First-principles data

H₃PO₄-assisted hydrolysis of the Si–N bond in the SiCN cluster model SiF₃-NHSi(CH₃)₃ in aqueous solution, 3 further explicit waters, etchant at 1 mol/L, an alternative to the lowest path found, associative path / PBE0-D3(BJ)/SMD//B3LYP-D4 (remark: this method missed its lab check; ωB97M-V's Si-N barriers are far below those from measured etch rates) / overall free-energy barrier ΔG‡ (25 °C, largest climb from the reactants or any earlier minimum) 56.6 kJ mol⁻¹
rutile (titanium(IV) oxide), Ga–Ga complex (Ga(Ti)–Ga(Ti)), charge -1, spin 1/2, about C2 symmetry, nucleus: Ga with 6 O at 1.93 to 2.04 Å, part of the defect, 2.04 Å from the atom with the most spin, mean of 2 alike / PBEsol on HSE06 geometries (remark: this charge is never the stable one) / e²qQ/h for ⁶⁹Ga -9.95 MHz / Voronoi atomic spin population ρ -0.005 electrons
amorphous 3:1:2 indium-gallium-zinc oxide, hydroxyl's O at an O vacancy holding two H (charge +2) / DFT (r2SCAN) (remark: such values missed their lab check; a learned potential made the glass; some sites include a lasting rearrangement of the glass) / mean magnitude of the ¹⁷O quadrupolar coupling constant C_Q over 7 sites 5.20 MHz / minimum magnitude of the ¹⁷O quadrupolar coupling constant C_Q over 7 sites 3.10 MHz / unsigned ¹⁷O QCC (C_Q), max. over 7 sites 6.57 MHz / variability (1 SD) in the magnitude of the ¹⁷O QCC (C_Q) across 7 sites 1.24 MHz
HfZrO4 (space group Pc), W on Hf's site next to interstitial H, polar orthorhombic phase, Hf and Zr in alternate (001) planes, charge +1, spin 1, about C1 symmetry, nucleus: Hf with 7 O at 2.04 to 2.26 Å, 3.48 Å from the atom with the most spin / DD-PBE0 on HSE06 geometries / Voronoi atomic spin population ρ 0.004 electrons
InAlP2 (space group P-4m2), Pt on In's site / DFT (r2SCAN) (remark: the spin is unsure) / m_loc(Pt), q = -2, PAW-sphere projection 0.34 μ_B
t-ZrO₂ (112) slab in vacuum (P42/nmc, 8 cation layers), indexed on a 3.6 × 3.6 × 5.2 Å cell, with 1 × (O added as a peroxide) on each face per 37 Å² cell / r2SCAN+rVV10 (remark: not checked against measurements; the bare film is only metastable) / peroxide formation energy per added O, referenced to the clean slab and O₂ (negative = exothermic) -0.498 eV / ionisation energy change ΔIE from the bare film (bulk band-edge reference, two-face average) 0.37 eV
interstitial O near the SiO₂/Si₀.₇₅Ge₀.₂₅(110) interface, with the Si₀.₇₅Ge₀.₂₅ strained to Si, 8.7 Å into the Si0.75Ge0.25 from interface 1, bonded to 2 Si at charge 0, Fermi level at the VBM of Si0.75Ge0.25, against O2 molecules / HISS (remark: one site in one model; not checked against measurements) / formation energy of the 0 charge state -2.61 eV
zinc-blende SiGe (space group F-43m), Hg on Si's site, an ordered alloy, charge 0, spin 1, about C3v symmetry, nucleus: Si with 4 Ge at 2.40 Å, 5.97 Å from the atom with the most spin, mean of 6 alike / DD-PBE0 on HSE06 geometries (remark: the ground state is unsure; the isotropic part lacks core polarization) / ²⁹Si isotropic hyperfine coupling constant -2.91 MHz / axial component b of the ²⁹Si hyperfine tensor (A∥ = a + 2b) -1.25 MHz
bare CoSi2(111), ending in a Si-Co-Si trilayer, ordered monolayer of the thiol C8H18S (R-SH → RS* + ½ H2, R = octyl), 4.1 molecules per nm², 2 per cell / optB88-vdW on rev-vdW-DF2 geometries (remark: this kind of calculation missed its lab check; such changes were mostly too negative; noisy by about 0.05 eV) / change in work function after coating (Δφ) -1.75 eV
Nb (columbium) (space group No. 229), isolated 1.17 nm thick (110) slab, 5 atomic layers, with 6.4 F atoms/nm² adsorbed in an ordered layer on the top face, 300 K, current along [1-1-1] / DFT (r2SCAN) (remark: not checked against measurements) / width-normalised Sharvin conductance GSh/W 16.9 G₀/nm / area-specific ballistic conductance G_bal/A 1.11 ×10¹⁵ S/m² / ballistic conductance per unit area relative to bulk 0.602 / conductivity relative to bulk at the same constant relaxation time 0.396 / ballistic conductance relative to the clean film along the same crystal direction 0.816
amorphous 1:1:2 indium-gallium-zinc oxide, O atom (bonded to 2 In and 1 Zn; 2.88 Å from the defect) at two interstitial H from a split H2 (charge 0; as one H on metal and a hydroxyl; the metals nearest to either H are Zn at 1.6 Å, Zn at 2.5 Å, In at 2.6 Å, In at 2.6 Å and In at 2.8 Å) / DFT (r2SCAN) (remark: not checked against measurements; a learned potential made the glass; with the core hole its sign may differ) / initial-state O 1s core-level shift (CLS) from the mean O binding energy in the defect-free film -0.50 eV / initial-state oxygen 1s core-electron binding energy minus that of the same atom without the defect -0.10 eV
monoclinic HfO2 (space group P21/c), Zr on Hf's site next to a vacancy of O, charge -1, spin 1/2, on the O site with 4 Hf at a mean 2.20 Å, about C1 symmetry, nucleus: Hf with 7 O at 2.04 to 2.25 Å, 5.74 Å from the atom with the most spin / hybrid DFT (HSE06) / Voronoi atomic spin population ρ 0.007 electrons / d contribution to the site's PAW-sphere spin magnetisation 0.006 electrons
gaseous GeCl2I2, name: dichlorodiiodogermane / binary-encounter-Bethe (BEB) theory on G0W0 levels//ωB97X-D3(BJ) (remark: this method missed its lab check) / maximum total electron-impact ionization cross section 20.4 Å²
substitutional Nb at the Ru site 2.1 Å below the Al/Ru-terminated RuAl(110) surface / rev-vdW-DF2 / signed vertical distance of Nb above the clean slab's top atoms -1.74 Å / off-centre displacement of the niobium atom 0.37 Å / shortest Nb–Ru distance 2.47 Å / shortest Nb–Al distance 2.75 Å / Nb Bader charge 0.72 e / maximum host-atom displacement Δr_max 0.50 Å
Ca/Sn co-substituted AlN in the layered hexagonal phase, kept flat, with cation-site fractions of 4.17% and 4.17%, respectively, stress-free, one quasi-random Al44Ca2Sn2N48 cell / r2SCAN+rVV10 / CN_eff(Al) 4.6 / mean Al bond length 1.952 Å / CN_eff(Ca) 5.0 / mean Ca bond length 2.212 Å / CN_eff(Sn) 4.9 / mean Sn bond length 2.082 Å
(Bi, Li) co-doped SrZrO₃ perovskite (1 Bi and 1 Li on Sr sites per 8 f.u.), lowest arrangement found, stress-free, space group Pm, pseudocubic axes a ≤ b ≤ c, single domain at 0 K and fixed strain / DFT (LDA) (remark: the same calculation in r2SCAN+rVV10 missed its lab check; the cell is polar, so this may be a frozen ferroelectric's response) / avg. static dielectric constant κ 35.3 / static dielectric constant along a 33.6 / static permittivity in the b direction 34.0 / c-axis static κ 38.2
amorphous Al2O3 with 7.2 OH per nm², O atom (in CH3O3S; bonded to S; accepting an H bond from O; one of 2 alike) of reacted MeSO3H (split into CH3O3S (on Al) and H (on O)), coverage 0.90 per nm² / r2SCAN ΔSCF on r2SCAN+rVV10 geometries (remark: not checked against measurements; one small patch, and a learned potential made the glass; the surface is metastable, as it has a lower form; other products may be lower) / initial-state part of the O 1s shift (relative to O bonded to S in gaseous MeSO3H) 0.03 eV
hafnon (hafnium(IV) silicate), N–Ti complex (N(O)–Ti(Hf)), charge 0, spin 1/2, about Cs symmetry, nucleus: N with 1 Si at 1.73 Å, 1 Ti at 2.06 Å and 1 Hf at 2.31 Å, part of the defect and with the most spin / DD-PBE0 on HSE06 geometries / ¹⁴N Fermi contact hyperfine constant 26.7 MHz / ¹⁴N dipolar HFCC A_dip (A∥ = A_iso + 2A_dip) 38.7 MHz / ¹⁴N nuclear quadrupole coupling constant 5.65 MHz / Voronoi atomic spin population ρ 0.879 electrons
amorphous Ga-Zn-O with Ga:Zn = 5:1, O atom (bonded to 3 Ga; 3.11 Å from the defect) at an O vacancy holding two H (charge 0; as two H on metals; the missing O was bonded to 2 Ga and 1 Zn; nearest metals Ga at 1.7 Å, Ga at 1.9 Å, Zn at 2.0 Å, Ga at 3.0 Å and Ga at 3.2 Å) / DFT (r2SCAN) (remark: such values missed their lab check; a learned potential made the glass) / electric quadrupole coupling constant C_Q of the O-17 nucleus 4.27 MHz / η (EFG) 0.42
rutile GeO2 (space group P42/mnm), Si on Ge's site next to a vacancy of Ge, charge -3, spin 1/2, about C1 symmetry, nucleus: O with 1 Si at 1.80 Å and 2 Ge at 1.90 to 1.96 Å, 2.32 Å from the atom with the most spin / r2SCAN on HSE06 geometries / electric quadrupole interaction constant eQV_zz/h of O-17 5.45 MHz / Voronoi atomic spin population ρ 0.135 electrons
NH₃-assisted hydrolysis of the B-O bond in B(OH)F-OSi(OH)₃ (a borosilicate glass cluster model) in aqueous solution, 3 further explicit waters, etchant at 1 mol/L, associative path / B3LYP-D4/C-PCM (remark: this method missed its lab check) / free energy difference at 25 °C between the two points that fix the ωB97M-V barrier (upper minus lower) 55.1 kJ mol⁻¹
clean Ge(100)-p(2×2) surface with asymmetric dimers, Ru atom (bonded to 9 C, and to Ge of the surface) of intact adsorbed RuCp2, coverage 0.78 per nm² / r2SCAN ΔSCF on r2SCAN+rVV10 geometries (remark: not checked against measurements; partly dissociated, with a bond stretched by over 18%; less sure for a transition metal in a compound) / core-level Ru 3d5/2 binding-energy shift (relative to Ru bonded to 10 C in gaseous RuCp2) -0.34 eV / initial-state part of the Ru 3d5/2 shift (relative to Ru bonded to 10 C in gaseous RuCp2) 1.67 eV / final-state (screening) part of the Ru 3d5/2 shift (relative to Ru bonded to 10 C in gaseous RuCp2) -2.01 eV
the transition state of the gas-phase ligand exchange WBr5 + SiCl4 → WBr4Cl + SiBrCl3, doublet path / ωB97X-D3(BJ) / Si-Br distance (forming bond) 2.48 Å / forming-bond Si-Br Mayer BO 0.71
N vacancy with added OH near the interface of Si3N4 on the polar faces of GaN, 1.4 Å into the GaN from interface 1, the Ga face, (0001), of GaN against Si3N4 / DFT (r2SCAN) (remark: one site in one model; the passivant doesn't stay bonded at the defect; includes a wider rearrangement of the stack; not checked against measurements) / E_bind (>0 = bound) relative to free OH•, charge +2 before and after 5.81 eV / E_bind (>0 = bound) relative to free OH•, charge +1 before and after 3.31 eV / Eb (positive = bound) vs. free OH radical, EF = E_VBM of GaN 5.67 eV / energy to remove the bound OH as a free radical, with EF at mid-gap of GaN 4.48 eV
Ga and La co-doped wurtzite AlN (4.17% and 4.17% of cation sites, respectively), stress-free, one quasi-random Al44Ga2La2N48 cell, lowest unconstrained path found for polarization reversal in 48 formula units / r2SCAN+rVV10 / transition-state volume per cation 22.02 Å3 / ratio of lattice constants c/a at the transition state 1.627 / theoretical band gap Eg (at the transition state) 3.43 eV
Al-terminated Ni₂Al₃(101̄1) slab carrying adsorbed Ni(CH₃CH(CH₃)NC(CH₃)NC(CH₃)CH₃) / rev-vdW-DF2 / q_Bader(ads) -2.97 e / ΔΦ_ads at an area of 1.93 nm² per adsorbate -0.42 eV / highest harmonic vibrational frequency of the adsorbate 3127 1/cm
N/F anion-site codoped P21/c monoclinic ZrO₂ at 1.56% and 1.56% of anion sites respectively, stress-free, Zr32O62NF cell / DFT-PBEsol (remark: not checked against measurements) / E − E_Pca2_1 -54.6 meV per formula unit
gaseous Rh(Me-amd)2, name: bis(N,N'-dimethylacetamidinato)rhodium / binary-encounter-Bethe (BEB) theory on Hartree-Fock orbitals with an ωB97M-V threshold (remark: not checked against measurements) / 8 eV total electron ionisation (EI) cross-section 0.167 Å² / 10 eV total electron ionisation (EI) cross-section 1.07 Å² / 12 eV total electron ionisation (EI) cross-section 2.40 Å²
Al adatom (on S face) on free-standing Janus 2H-MoSSe monolayer / dielectric-dependent range-separated hybrid r2SCAN (remark: a charge is only barely stable) / stable defect charge q (EF = midgap) 1 e / maximum stable charge state 1 e / lowest accessible stable charge state q -1 e
amorphous In-Zn-O with In:Zn = 5:1, O atom (bonded to 2 In and 1 Zn at 1.96 to 2.16 Å), defect-free, quenched sample 4 / r2SCAN with semicore states (remark: such values missed their lab check; a learned potential made the glass) / electric quadrupole coupling constant C_Q of the O-17 nucleus -3.95 MHz
InGaZnO₄ (indium gallium zinc oxide) (space group No. 10), N–vacancy complex (N(O)–v(In)), Ga and Zn ordered in rows, charge -1, spin 1/2, on the In site with 6 O at a mean 2.19 Å and the O site with 1 Ga and 3 In at a mean 2.15 Å, about C1 symmetry / hybrid DFT (HSE06) (remark: this charge is never the stable one) / spin population summed over all Ga atoms 0.00 electrons / spin population summed over all In atoms 0.01 electrons / spin population summed over all N atoms 0.70 electrons / spin population summed over all O atoms 0.30 electrons / spin population summed over all Zn atoms 0.00 electrons
sublimation Sn3(Me)6S3(s) → Sn3(Me)6S3(g), molecular crystal, space group P21/c, 8 formula units per primitive cell / r2SCAN+rVV10//rev-vdW-DF2 (remark: the same calculation in rev-vdW-DF2 missed its lab check on differences between like compounds) / molar enthalpy of sublimation at T = 298 K 114.4 kJ mol⁻¹